Simulation summary

A surface Hf atom (bonded to 6 O; 0.9 Å below the adsorbate-free surface's top heavy atom) beside reacted iPrOH (split into C3H7O (on Hf) and H (on O)) on bare monoclinic HfO2(001) (coverage 0.95 per nm²) was studied in HSE06 ΔSCF on r2SCAN+rVV10 geometries (remark: its lab check passed, but had no case like this; the surface is metastable, as it has a lower form; other products may be lower; less sure for a transition metal in a compound), where its core-level Hf 4f7/2 binding-energy shift (relative to the substrate's own line) equals 0.10 eV.
A pair made of an aluminum vacancy and a substitutional nitrogen impurity at the oxygen site in theta-Al2O3 (space group C2/m, monoclinic) (charge 0, spin 1, on the Al site with 4 O at a mean 1.77 Å and the O site with 3 Al at a mean 1.83 Å, about Cs symmetry, nucleus: O with 1 N at 1.27 Å and 2 Al at 1.94 to 1.95 Å, 1.27 Å from the atom with the most spin) was studied in HSE06, where its net p spin on the atom (in its PAW sphere) equals 0.262 electrons.
Within harmonic transition-state theory on optB88-vdW//rev-vdW-DF2, the reaction Hf(CH3NCH2)(N(CH3)2)2(Cp)* → Hf(N(CH3)2)2(Cp)* + CH3NCH2* on Hf/N-terminated HfN(100) (remark: the same calculation in rev-vdW-DF2 missed its lab check on barriers; only an estimate, as no saddle converged) is found to have a log10 of the forward rate constant in s⁻¹ (200 °C) of 1.5, a log10 of the forward rate constant in s⁻¹ (300 °C) of 3.3, a log10 of the forward rate constant in s⁻¹ (400 °C) of 4.6 and a log10 of the backward rate constant in s⁻¹ (300 °C, per site at unit coverages) of 2.8.
the reactant complex of the gas-phase ligand exchange RhCl3 + Al(N(CH3)2)3 → Rh(N(CH3)2)Cl2 + Al(N(CH3)2)2Cl (S = 0) was studied in ωB97X-D3(BJ) (remark: a ground state's spin is unsure), where its entropy at 298 K and 1 bar relative to the separated reactants equals -233.1 J/(mol K).
The ligand transfer F* + SiBr4 → Br* + SiFBr3, which hands Br to a top Al atom (originally bonded to 6 F) on α-AlF3(01-12) at the hexacoordinated surface site (A = 1.92 nm² per surface cell) was studied in r2SCAN+rVV10 (remark: not checked against measurements), where its energy of the most strongly bound state found (relative to the separated reactants) equals -1.37 eV and its reaction energy (from the most strongly bound state found to the separated products) equals 1.21 eV.
Mn on B's site in BN (space group F-43m) (charge +1, spin 1/2, about D2d symmetry, nucleus: B with 4 N at 1.54 to 1.57 Å, 2.62 Å from the atom with the most spin, mean of 8 alike) was studied in DD-PBE0 on HSE06 geometries, where its isotropic ¹¹B hyperfine coupling a equals 3.48 MHz, its axial ¹¹B hyperfine coupling b (A∥ = a + 2b) equals 1.53 MHz, its quadrupole coupling eQVzz/h of ¹¹B equals -0.38 MHz and its net spin on the atom (in its Voronoi cell) equals 0.003 electrons.
Within transition-state theory on PBEsol, a single W adatom on two layers of pseudomorphic Ir on Rh(111) (remark: not checked against measurements; the added element's arrangement is assumed) is found to have a rate per path of hopping in the easiest direction (25 °C) of 39 s⁻¹, a rate per path of hopping in the easiest direction (100 °C) of 5900 s⁻¹, a rate per path of hopping in the easiest direction (250 °C) of 1.8e+06 s⁻¹ and a rate per path of hopping in the easiest direction (400 °C) of 4.4e+07 s⁻¹.
Within r2SCAN on HSE06 geometries, a pair made of copper at an interstitial site and a substitutional zirconium impurity at the silicon site in alpha-quartz SiO2 (charge 0, spin 1/2, about C1 symmetry, nucleus: Zr with 4 O at 1.93 to 2.00 Å and 1 Cu at 2.61 Å, part of the defect, 2.61 Å from the atom with the most spin) (remark: not checked against measurements; this charge is never the stable one) is found to have a quadrupole coupling eQVzz/h of ⁹¹Zr of 30.6 MHz.
Within DD-PBE0 on HSE06 geometries, Li on Zn's site next to Mg on Zn's site in InGaZnO4 (space group P2/m) (Ga and Zn ordered in rows, charge 0, spin 1/2, about C1 symmetry, nucleus: Ga with 4 O at 1.84 to 1.88 Å, 2.65 Å from the atom with the most spin) is found to have a quadrupole coupling eQVzz/h of ⁶⁹Ga of 11.4 MHz and a net spin on the atom (in its Voronoi cell) of -0.004 electrons.
Within rev-vdW-DF2, the reaction Ti(CH3CH(CH2)O)(CH3CH(CH3)O)3* → Ti(CH3CH(CH3)O)3* + CH3CH(CH2)O* on Si/Ti-terminated C54-TiSi2(131) (axes a < b < c) (remark: this method missed its lab check; the saddle has no imaginary mode on a rigid slab) is found to have an activation barrier from the adsorbed reactant of 0.10 eV.
Within r2SCAN + harmonic transition-state theory, an As dangling bond, one As, one Ga and one In backbond, near the Al2O3/In0.5Ga0.5As(001) interface with As-terminated In0.5Ga0.5As (1.3 Å into the In0.5Ga0.5As from interface 1, the upper As-terminated (001) face of In0.5Ga0.5As against Al2O3, total charge 0, reaction: As-H → bare As + H on a nearby anion) (remark: one path at one site in one model; the products have a lower arrangement; only H's modes are counted; no tunnelling; not checked against measurements) is found to have a kinetic isotope effect on the reverse rate, hydrogen over deuterium (at 125 °C) of 4.2 and a kinetic isotope effect on the reverse rate, hydrogen over deuterium (at 400 °C) of 2.4.
Within r2SCAN+rVV10 on r2SCAN geometries, the recoil ejection of NH2 from the surface of initially bare TiN(100), then modified (added H: 5.6 per nm²) (kick along the outward normal to the group NH2 as a whole, which has 2 N-Ti bonds to the surface and whose N lies 0.71 Å below the highest atom, 0.71 nm² cell at 0 K) (remark: not checked against measurements) is found to have a frozen-atom removal energy (to take neutral NH2 far away with every atom frozen) of 4.19 eV.